Simulation summary

SiCl3F adspecies on the Si termination of C54 TiSi2(111)
functional: rev-vdW-DF2
remark: this method missed its lab check on binding energies
harmonic-oscillator adsorption free energy at 10 Pa, 200 °C: 0.84 eV
harmonic-oscillator adsorption free energy at 10 Pa, 300 °C: 1.08 eV
harmonic-oscillator adsorption free energy at 10 Pa, 400 °C: 1.31 eV

NiI2 on Ni-terminated delta-Ni2Si(100) (axes b < a < c)
functional: rev-vdW-DF2
remark: this method missed its lab check on binding energies; some starts fell apart, so it may be short-lived
harmonic-oscillator adsorption free energy at 10 Pa, 200 °C: -3.34 eV
harmonic-oscillator adsorption free energy at 10 Pa, 300 °C: -3.07 eV
harmonic-oscillator adsorption free energy at 10 Pa, 400 °C: -2.79 eV

SiHF3 adsorbed on the Mo (110) facet
functional: rev-vdW-DF2
remark: this method missed its lab check on binding energies; some starts fell apart, so it may be short-lived
harmonic-oscillator adsorption free energy at 10 Pa, 200 °C: 0.88 eV
harmonic-oscillator adsorption free energy at 10 Pa, 300 °C: 1.09 eV
harmonic-oscillator adsorption free energy at 10 Pa, 400 °C: 1.30 eV

atomic I adsorbed on Cu(111)
functional: optB88-vdW//rev-vdW-DF2
remark: the same calculation in rev-vdW-DF2 missed its lab check on binding energies
harmonic-oscillator adsorption free energy at 10 Pa, 200 °C: -1.84 eV
harmonic-oscillator adsorption free energy at 10 Pa, 300 °C: -1.64 eV
harmonic-oscillator adsorption free energy at 10 Pa, 400 °C: -1.43 eV

Al(C2H5)2Cl/RuAl(100) (Al-terminated)
functional: r2SCAN+rVV10//rev-vdW-DF2
remark: the same calculation in rev-vdW-DF2 missed its lab check on binding energies
harmonic-oscillator adsorption free energy at 10 Pa, 200 °C: -0.65 eV
harmonic-oscillator adsorption free energy at 10 Pa, 300 °C: -0.35 eV
harmonic-oscillator adsorption free energy at 10 Pa, 400 °C: -0.05 eV

Ni(111) slab with adsorbed atomic I
functional: optB88-vdW//rev-vdW-DF2
remark: the same calculation in rev-vdW-DF2 missed its lab check on binding energies
harmonic-oscillator adsorption free energy at 10 Pa, 200 °C: -2.14 eV
harmonic-oscillator adsorption free energy at 10 Pa, 300 °C: -1.93 eV
harmonic-oscillator adsorption free energy at 10 Pa, 400 °C: -1.73 eV

MoOBr4 surface species on tetragonal MoSi2(110) with Mo and Si in the outermost layer
functional: r2SCAN+rVV10//rev-vdW-DF2
remark: the same calculation in rev-vdW-DF2 missed its lab check on binding energies
harmonic-oscillator adsorption free energy at 10 Pa, 200 °C: -4.38 eV
harmonic-oscillator adsorption free energy at 10 Pa, 300 °C: -4.10 eV
harmonic-oscillator adsorption free energy at 10 Pa, 400 °C: -3.82 eV

HBr adsorbed on Si-terminated ZrSi2(021) (axes c < a < b)
functional: rev-vdW-DF2
remark: this method missed its lab check on binding energies; some starts fell apart, so it may be short-lived
harmonic-oscillator adsorption free energy at 10 Pa, 200 °C: 0.73 eV
harmonic-oscillator adsorption free energy at 10 Pa, 300 °C: 0.94 eV
harmonic-oscillator adsorption free energy at 10 Pa, 400 °C: 1.15 eV

SiH2Br2/HfSi(210) adsorption system (Si-terminated surface, crystal axes chosen so that b < c < a)
functional: RPBE//rev-vdW-DF2
remark: the same calculation in rev-vdW-DF2 missed its lab check on binding energies; some starts fell apart, so it may be short-lived
harmonic-oscillator adsorption free energy at 10 Pa, 200 °C: 0.40 eV
harmonic-oscillator adsorption free energy at 10 Pa, 300 °C: 0.66 eV
harmonic-oscillator adsorption free energy at 10 Pa, 400 °C: 0.91 eV

C2H6 adsorbed on an aluminum-terminated γ-TiAl(110) slab
functional: r2SCAN+rVV10//rev-vdW-DF2
remark: the same calculation in rev-vdW-DF2 missed its lab check on binding energies; the slab's lower magnetic state isn't used
harmonic-oscillator adsorption free energy at 10 Pa, 200 °C: 0.75 eV
harmonic-oscillator adsorption free energy at 10 Pa, 300 °C: 0.94 eV
harmonic-oscillator adsorption free energy at 10 Pa, 400 °C: 1.11 eV

O3 adsorbed on the Rh (211) facet
functional: rev-vdW-DF2
remark: this method missed its lab check on binding energies; some starts fell apart, so it may be short-lived
harmonic-oscillator adsorption free energy at 10 Pa, 200 °C: -1.90 eV
harmonic-oscillator adsorption free energy at 10 Pa, 300 °C: -1.67 eV
harmonic-oscillator adsorption free energy at 10 Pa, 400 °C: -1.44 eV

cyclo[CH2CH2CH2CH2CHCH] adsorbed on Ru(10-15)
functional: RPBE//rev-vdW-DF2
remark: the same calculation in rev-vdW-DF2 missed its lab check on binding energies
harmonic-oscillator adsorption free energy at 10 Pa, 200 °C: 0.62 eV
harmonic-oscillator adsorption free energy at 10 Pa, 300 °C: 0.88 eV
harmonic-oscillator adsorption free energy at 10 Pa, 400 °C: 1.14 eV

HN(CH3)2 adsorbed on the Si/Ti termination of Ti5Si3(0001)
functional: r2SCAN+rVV10//rev-vdW-DF2
remark: the same calculation in rev-vdW-DF2 missed its lab check on binding energies; run without spin, with rev-vdW-DF2's change with spin added; the program warned about an electronic state
harmonic-oscillator adsorption free energy at 10 Pa, 200 °C: -0.22 eV
harmonic-oscillator adsorption free energy at 10 Pa, 300 °C: 0.03 eV
harmonic-oscillator adsorption free energy at 10 Pa, 400 °C: 0.28 eV

CH3CHO adsorbed on the Ir (211) facet
functional: rev-vdW-DF2
remark: this method missed its lab check on binding energies
harmonic-oscillator adsorption free energy at 10 Pa, 200 °C: -0.34 eV
harmonic-oscillator adsorption free energy at 10 Pa, 300 °C: -0.07 eV
harmonic-oscillator adsorption free energy at 10 Pa, 400 °C: 0.20 eV

CH3F/Al3Ta(110) (Al-terminated)
functional: r2SCAN+rVV10//rev-vdW-DF2
remark: the same calculation in rev-vdW-DF2 missed its lab check on binding energies
harmonic-oscillator adsorption free energy at 10 Pa, 200 °C: 0.71 eV
harmonic-oscillator adsorption free energy at 10 Pa, 300 °C: 0.91 eV
harmonic-oscillator adsorption free energy at 10 Pa, 400 °C: 1.10 eV

SiH2Cl2 adsorbed on the Ni/Si termination of NiSi(111)
functional: r2SCAN+rVV10//rev-vdW-DF2
remark: the same calculation in rev-vdW-DF2 missed its lab check on binding energies
harmonic-oscillator adsorption free energy at 10 Pa, 200 °C: 0.74 eV
harmonic-oscillator adsorption free energy at 10 Pa, 300 °C: 0.96 eV
harmonic-oscillator adsorption free energy at 10 Pa, 400 °C: 1.19 eV

adsorbed cyclo[C(CHCH3)CHCHCHCH] on the Ru/Si-terminated CsCl-type RuSi(110) surface
functional: r2SCAN+rVV10//rev-vdW-DF2
remark: the same calculation in rev-vdW-DF2 missed its lab check on binding energies
harmonic-oscillator adsorption free energy at 10 Pa, 200 °C: -0.43 eV
harmonic-oscillator adsorption free energy at 10 Pa, 300 °C: -0.14 eV
harmonic-oscillator adsorption free energy at 10 Pa, 400 °C: 0.15 eV

Al(C2H5)2Cp adsorbed on Al/Co-terminated CoAl(110)
functional: optB88-vdW//rev-vdW-DF2
remark: the same calculation in rev-vdW-DF2 missed its lab check on binding energies
harmonic-oscillator adsorption free energy at 10 Pa, 200 °C: -1.20 eV
harmonic-oscillator adsorption free energy at 10 Pa, 300 °C: -0.86 eV
harmonic-oscillator adsorption free energy at 10 Pa, 400 °C: -0.52 eV

CH4 on Si-terminated tetragonal WSi2(112)
functional: rev-vdW-DF2
remark: this method missed its lab check on binding energies
harmonic-oscillator adsorption free energy at 10 Pa, 200 °C: 0.65 eV
harmonic-oscillator adsorption free energy at 10 Pa, 300 °C: 0.80 eV
harmonic-oscillator adsorption free energy at 10 Pa, 400 °C: 0.94 eV

surface-bound SiCl4 on PtSi (011) in the b < a < c axis setting, Si-terminated
functional: r2SCAN+rVV10//rev-vdW-DF2
remark: the same calculation in rev-vdW-DF2 missed its lab check on binding energies
harmonic-oscillator adsorption free energy at 10 Pa, 200 °C: 0.74 eV
harmonic-oscillator adsorption free energy at 10 Pa, 300 °C: 0.96 eV
harmonic-oscillator adsorption free energy at 10 Pa, 400 °C: 1.19 eV

surface-bound SiF4 on IrSi (011) in the b < a < c axis setting, Si-terminated
functional: optB88-vdW//rev-vdW-DF2
remark: the same calculation in rev-vdW-DF2 missed its lab check on binding energies
harmonic-oscillator adsorption free energy at 10 Pa, 200 °C: 0.76 eV
harmonic-oscillator adsorption free energy at 10 Pa, 300 °C: 0.97 eV
harmonic-oscillator adsorption free energy at 10 Pa, 400 °C: 1.17 eV

HCOOH adsorbed on the W (110) facet
functional: RPBE//rev-vdW-DF2
remark: the same calculation in rev-vdW-DF2 missed its lab check on binding energies
harmonic-oscillator adsorption free energy at 10 Pa, 200 °C: 0.56 eV
harmonic-oscillator adsorption free energy at 10 Pa, 300 °C: 0.84 eV
harmonic-oscillator adsorption free energy at 10 Pa, 400 °C: 1.11 eV

CH2CCH2* on the Mo/N-terminated β-Mo2N(001) surface
functional: rev-vdW-DF2
remark: this method missed its lab check on binding energies
harmonic-oscillator adsorption free energy at 10 Pa, 200 °C: -1.66 eV
harmonic-oscillator adsorption free energy at 10 Pa, 300 °C: -1.38 eV
harmonic-oscillator adsorption free energy at 10 Pa, 400 °C: -1.11 eV

MoCl4 adsorbed on Si-terminated Mo5Si3(110)
functional: rev-vdW-DF2
remark: this method missed its lab check on binding energies; a bond is so stretched that an adsorbate may be little more than its pieces; some starts fell apart, so it may be short-lived
harmonic-oscillator adsorption free energy at 10 Pa, 200 °C: -2.14 eV
harmonic-oscillator adsorption free energy at 10 Pa, 300 °C: -1.84 eV
harmonic-oscillator adsorption free energy at 10 Pa, 400 °C: -1.55 eV